Compound, Space group, System, lab value, Functional, Remark, Result
Ga3PAs2, "Imm2, no. 44", "(010)-oriented surface, 18.0 Å thick", -, PBE, -, valence band maximum below the vacuum level 4.96 eV
3C-GeC, -, "neutral Li_i, cell size N_atoms = 32", -, r2SCAN, doubtful, total spin magnetic moment of the cell 0.314 μB; largest single-site spin moment (m_max) 0.007 μB
In5As2Sb3, "R3m, no. 160", -, -, PET-OMat-S (machine-learned potential), without LO-TO splitting, top zone-centre optical mode 198 1/cm
Al2TaNbN4O2, "P1, no. 1", "neutral V_N (site 4 of 4), cell size N_atoms = 30", -, WC, -, total spin magnetic moment of the cell 1 μB; largest single-site spin moment (m_max) 0.493 μB
CaZnHf2O4F4, Cm, -, -, PBEsol, doubtful, orientationally averaged effective hole mass (harmonic average) 3.663 m0
cuprite Cu2O, -, -, "formation enthalpy = -166.7 kJ/mol (cubic, 298 K)", PBEsol, doubtful: it includes the strain energy of another functional's geometry, formation energy per atom -0.34 eV atom⁻¹
B2TaNbO8, "I-4m2, no. 119", -, -, PBEsol, -, orientationally averaged effective hole mass (harmonic average) 1.827 m0; mixing energy relative to BNbO4 and BTaO4 in the I41/amd structure 0.010 meV/atom
tetragonal SrHfO3, I4/mcm, "(100) surface, 5.7 Å film", -, PBE, -, CBM depth below vacuum 1.61 eV
NaBi, -, "(110) film, about 7 Å thick ({100} on the underlying cubic axes)", -, PBE, -, work function φ 3.78 eV
Ga5N2P2As, "R3m, no. 160", "(11-20)-oriented surface, 5.4 Å thick", -, r2SCAN, -, valence band maximum below the vacuum level 5.38 eV
FeSb2, -, "(010) film, about 13 Å thick, with Sn for the outermost Sb", -, PBEsol, doubtful, work function φ 4.08 eV
GeSi3, "Fmm2, no. 42", "As_Ge, 1-in-8 replacement", -, PBEsol, -, cell length a 3.871 angstrom; lattice parameter b 9.486 angstrom; cell length c 9.568 angstrom; avg. dopant–NN distance (4 neighbors) 2.441 angstrom; volume change per atom 0.051 %